Simulation summary

r²SCAN predicts that Ru substituting for Al at the Σ3 (112)[1-10] symmetric tilt grain boundary in CsCl-type RhAl (one solute atom per 0.87 nm²) (remark: not checked against measurements; a lower, rearranged form isn't counted) has a minimum segregation energy over all sites, relative to a substitutional site in bulk RhAl (negative if bound) of -0.92 eV.